## VMo₃S₈ in P-6m2
PBE+D3(BJ) results
remark: doubtful
calculated band gap: 0.00 eV

## WMoS4, sheet, +2% uniaxial strain along a shortest lattice vector
WC results
calculated band gap: 1.73 eV

## B3 magnesium monoxide
HSE06@PBE results
calculated band gap: 5.21 eV
measured: MgO (phase not stated): band gap = 7.8 eV (bulk value, approximate)

## LiAu in P2/m
SCAN results
calculated band gap: 0.00 eV

## ZrSi3O8 in R3m, on the lattice of GeSi3O8
HSE06 results
calculated band gap: 6.13 eV

## Cd2OFCl in Cmme, on the lattice of Pb2OFCl
HSE06@PBE results
calculated band gap: 2.35 eV

## AlN (aluminium nitride)
LDA (VWN) results
calculated band gap: 4.21 eV
measured: band gap = 6.1 eV (direct)

## VSeS in P-6m2
HSE03 results
calculated band gap: 0.00 eV

## SnC3 in P-4m2, +0.8% uniaxial strain along [001]
PBE0@PBE results
calculated band gap: 1.65 eV

## Ti₇NiSi₈ in Pm, (001) biaxial strain, ε_∥ = -2.25%, ε_⊥ = 0
PBE results
calculated band gap: 0.00 eV

## Sc₂InN₃ in P-3m1, -1% biaxial strain parallel to (10-10)
HSEsol results
calculated band gap: 1.77 eV

## K₂AuF₅ in Cmcm
PBE+D3(BJ) results
calculated band gap: 0.76 eV